First-principles data

Calculations on copper chloride (CuCl) (P3̄, no. 147) with r²SCAN yield a ΔE_f of -0.57 eV atom⁻¹. Experiment gives CuCl (F-43m) a formation enthalpy of -32.87 kcal/mol, or -0.7127 eV/atom.

Calculations on scheelite-type MoBaO₄ (I4₁/a, no. 88) with HSE06 yield a theoretical band gap of 5.58 eV. Experimentally, it has an optical gap of 4.5 eV (scheelite, powder, ball-milled 5 h at 500 rpm, crystallite size 24 nm, UV-Vis absorption).

With r²SCAN, we obtain for calcite-type InBO₃ a ΔE_f of -2.29 eV atom⁻¹.

Calculations on thallium iron oxide (TlFeO₂) (R32, no. 155) with HSE06 yield a mean atomic volume of 16.3 Å³ per atom.

With r²SCAN, we obtain for sodium manganese sulfide (Na₂MnS₆) (R3̄, no. 148) a theoretical band gap of 0.94 eV.

With r²SCAN, we obtain for B-Ta2O5 (C2/c) a ΔE_f of -3.09 eV atom⁻¹. Experimentally, Ta2O5 (β, orthorhombic) has a formation enthalpy of -2047.3 kJ/mol.

Calculations on intermetallic MgZrCu₂ (P4/mmm, no. 123) (NM calculation) with r²SCAN yield a shear modulus of elasticity of 45 GPa and a Young modulus of 119 GPa.

Calculations on NaZnSb (P4/nmm) with HSE06 yield a theoretical band gap of 0.06 eV.

With r2SCAN+rVV10, we obtain for hafnium iron ruthenium germanide (HfFeRu₄Ge₂) (I4₁/amd, no. 141) a ρ of 11.64 g/cm³, a decomposition energy (negative if stable) of 4 meV/atom, a cohesive energy of the solid of 6.29 eV atom⁻¹ and a N(E_F) of 0.20 per eV per atom.

Calculations on FeN₂H₅Cl (P1, no. 1) with r2SCAN+rVV10 yield a ρ of 2.27 g/cm³ and a cohesive energy of the solid of 3.54 eV atom⁻¹.

Calculations on Ba3Pb5 (Cmcm) with GGA-PBE yield a ΔE_f of -0.52 eV atom⁻¹.

Calculations on SmRhIn2 (Cmcm) with GGA-PBE (remark: 4f moments left out) yield a net magnetization of 0.00 Bohr magnetons per atom.

Calculations on intermetallic Ca₂Ni (R3̄m, no. 166) with GGA-PBE yield a ρ of 2.57 g/cm³, a cohesive energy of the solid of 2.84 eV atom⁻¹ and a N(E_F) of 0.38 per eV per atom.

With HSE06, we obtain for TlCuC₂N₂ (P4/mmm, no. 123) a theoretical E_g (direct) of 3.36 eV and a ρ of 4.01 g/cm³.

Calculations on ZnMnF6 (R-3) with r²SCAN yield a net magnetization of 0.38 Bohr magnetons per atom. In the lab, it shows a saturation moment per atom of 0.359 μB (LiSbF6 type, 4.2 K, magnetization vs 1/H).

Calculations on cobalt fluoride (CoF₃) (C2/c, no. 15) (element: Li) with r2SCAN+U yield an average lithium insertion voltage of 4.83 V and a specific capacity Q at full Li insertion of 112 mAh/g.

With GGA-PBEsol, we obtain for uranium platinum germanide (UPt₂Ge₂) (P4/nmm, no. 129) a ΔE_f of -0.50 eV atom⁻¹.

Calculations on zinc molybdenum oxide (Zn₂Mo₃O₈) (P3m1, no. 156) with r2SCAN+U yield a net magnetization of 0.00 Bohr magnetons per atom.

With HSE06, we obtain for rubidium scandium fluoride (RbSc₂F₇) (I4/mmm, no. 139) a theoretical band gap of 7.82 eV.

With r²SCAN, we obtain for intermetallic NiAl₃ (Pnma, no. 62) a ρ of 4.05 g/cm³, a decomposition energy (negative if stable) of -12 meV/atom, a cohesive energy of the solid of 4.27 eV atom⁻¹ and a N(E_F) of 0.26 per eV per atom. Experiment gives it a density of 3.957 g/cm³ (X-ray).

Calculations on HgAl2CrCl8 (P-4) with r2SCAN+U yield a net magnetization of 0.00 Bohr magnetons per atom.

With GGA-PBE, we obtain for GdO₂H₂Cl (P2₁/m, no. 11) a net magnetization of 0.00 Bohr magnetons per atom.

With r2SCAN+rVV10, we obtain for lithium gallium bromide (Li₃GaBr₄) (Pm3̄m, no. 221) a ΔE_f of -1.35 eV atom⁻¹.

Calculations on Rb2As3 (Fmmm) with HSE06 yield a theoretical band gap of 0.94 eV.